First-principles data

According to HSE06 ΔSCF on r²SCAN+rVV10 geometries, a Mo atom (bonded to 2 O and 2 Cl, and to 2 O of the surface) of intact adsorbed MoO2Cl2 on AlN(10-10) with one OH adsorbed at each top-layer Al site and one H at each top-layer N site (surface coverage 1.08 nm⁻²) (remark: not checked against measurements; the surface is metastable, as it has a lower form; less sure, as electrons probably drifted into a level that the hole pulls down; less sure for a transition metal in a compound) has a Mo 3d5/2 core-level shift relative to Mo bonded to 2 O and 2 Cl in gas-phase MoO2Cl2 of -2.23 eV.
According to RPBE ΔSCF on r²SCAN+rVV10 geometries, a Mo atom (in ClMoO2; bonded to 2 O and Cl, and to 2 Cu of the surface) of the adsorbed product of the step MoO2Cl2 → MoO2Cl* + Cl* on bare Cu(110) (coverage 0.93 per nm²) (remark: not checked against measurements; not fully relaxed in its magnetic state; the product may have lower forms; less sure for a transition metal in a compound) has a work-function-corrected Mo 3d5/2 BE shift (adsorbate-free surface Φ added) relative to Mo coordinated by 2 O and 2 Cl in gas-phase MoO2Cl2 of -5.96 eV.
According to r²SCAN ΔSCF on r²SCAN+rVV10 geometries, a Mo atom (in Cl2MoO2; bonded to 2 O and 2 Cl, and to Br of the surface) of reacted MoO2Cl2 (turned into BrCl2MoO2 (with Br from the slab, on Si)) on silicon (100) surface in the 2×1 reconstruction with one bromine atom bonded to each dimer atom (surface coverage 0.85 nm⁻²) (remark: not checked against measurements; other products may be lower; less sure, as electrons probably drifted into a level that the hole pulls down; less sure for a transition metal in a compound) has a Mo 3d5/2 core-level shift relative to Mo bonded to 2 O and 2 Cl in gas-phase MoO2Cl2 of -2.98 eV and a final-state contribution to the Mo 3d5/2 core-level shift relative to Mo bonded to 2 O and 2 Cl in gas-phase MoO2Cl2 of -3.53 eV.
At the r²SCAN ΔSCF on r²SCAN+rVV10 geometries level, a Mo atom (in a molecule with no bond to the surface; bonded to 4 N) of intact adsorbed Mo(NtBu)2(NMe2)2 on α-cristobalite SiO2(101) with 4.9 single silanols per nm² (coverage 0.61 per nm²) (remark: not checked against measurements; less sure for a transition metal in a compound) shows a core-level Mo 3d5/2 binding-energy shift (relative to Mo bonded to 4 N in gaseous Mo(NtBu)2(NMe2)2) of 0.86 eV, an initial-state part of the Mo 3d5/2 shift (relative to Mo bonded to 4 N in gaseous Mo(NtBu)2(NMe2)2) of 1.47 eV and a final-state (screening) part of the Mo 3d5/2 shift (relative to Mo bonded to 4 N in gaseous Mo(NtBu)2(NMe2)2) of -0.61 eV.
At the r²SCAN ΔSCF on r²SCAN+rVV10 geometries level, a Mo atom (in ClMoO2; bonded to 2 O and Cl, and to Ni of the surface) of the adsorbed product of the step MoO2Cl2 → MoO2Cl* + Cl* on uncovered (111) face of nickel (surface coverage 1.20 nm⁻²) (remark: not checked against measurements; the product may have lower forms; less sure for a transition metal in a compound) shows a work-function-corrected Mo 3d5/2 BE shift (adsorbate-free surface Φ added) relative to Mo coordinated by 2 O and 2 Cl in gas-phase MoO2Cl2 of -5.16 eV, a Mo 3d5/2 core-level shift excluding final-state screening (vs. Mo coordinated to 2 O and 2 Cl in MoO2Cl2 gas, adsorbate-free substrate work function added) of -1.31 eV and a final-state (screening) part of the Mo 3d5/2 shift (relative to Mo bonded to 2 O and 2 Cl in gaseous MoO2Cl2, after adding the adsorbate-free surface's work function) of -3.85 eV.
According to PBEsol ΔSCF on r²SCAN+rVV10 geometries, a Mo atom (in Cl4MoO; bonded to O and 4 Cl, and to N and 2 Ta of the surface) of reacted MoOCl4 (split into Cl4Mo (on N and Ta) and O (on Ta)) on bare cubic TaN(100), distorted (coverage 0.65 per nm²) (remark: not checked against measurements; the thin slab distorts; the surface is metastable, as it has a lower form; the slab is probably too thin, so it may be 0.4 eV off; other products may be lower; less sure for a transition metal in a compound) has a ΔBE(Mo 3d5/2) vs. Mo bonded to O and 4 Cl in MoOCl4(g) (adsorbate-free surface work function added) of -7.59 eV.
At the PBEsol ΔSCF on r²SCAN+rVV10 geometries level, a Mo atom (bonded to 2 O and 2 Cl, and to P of the surface) of intact adsorbed MoO2Cl2 on bare InP(110) (coverage 0.68 per nm²) (remark: not checked against measurements; less sure, as electrons probably drifted into a level that the hole pulls down; less sure for a transition metal in a compound) shows a Mo 3d5/2 core-level shift relative to Mo bonded to 2 O and 2 Cl in gas-phase MoO2Cl2 of -3.27 eV.
According to HSE06 ΔSCF on r²SCAN+rVV10 geometries, a Mo atom (bonded to 2 O and 2 Cl, and to 2 O of the surface) of intact adsorbed MoO2Cl2 on bare β-Ga2O3(010) (coverage 0.73 per nm²) (remark: not checked against measurements; the surface is metastable, as it has a lower form; at best metastable, as a reacted form is lower; less sure, as electrons probably drifted into a level that the hole pulls down; less sure for a transition metal in a compound) has a Mo 3d5/2 core-level shift relative to Mo bonded to 2 O and 2 Cl in gas-phase MoO2Cl2 of -1.08 eV.
At the HSE06 ΔSCF on r²SCAN+rVV10 geometries level, a Mo atom (bonded to 2 O and 2 Cl, and to Ge of the surface) of intact adsorbed MoO2Cl2 on clean p(2×2)-reconstructed Si0.5Ge0.5(100) surface with asymmetric dimers (surface coverage 0.82 nm⁻²) (remark: not checked against measurements; one random arrangement of the alloy; at best metastable, as a reacted form is lower; less sure, as electrons probably drifted into a level that the hole pulls down; less sure for a transition metal in a compound) shows a Mo 3d5/2 core-level shift relative to Mo bonded to 2 O and 2 Cl in gas-phase MoO2Cl2 of -4.29 eV.
According to r²SCAN ΔSCF on r²SCAN+rVV10 geometries, a Mo atom (bonded to 6 C) of intact adsorbed Mo(CO)6 on adsorbate-free hexagonal La2O3(0001) (surface coverage 0.83 nm⁻²) (remark: not checked against measurements; a bond of the surface opens; a little less sure, as it converged slowly; less sure for a transition metal in a compound) has a core-level Mo 3d5/2 binding-energy shift relative to Mo bonded to 6 C in gaseous hexacarbonylmolybdenum of -2.19 eV and a final-state (screening) part of the Mo 3d5/2 shift (relative to Mo bonded to 6 C in gaseous hexacarbonylmolybdenum) of -1.07 eV.